Computed values

Ca2PdRh3Ge2P2 (C2, monoclinic) / PBEsol / density of states within about 0.2 eV of the Fermi level: 0.543 states/eV per atom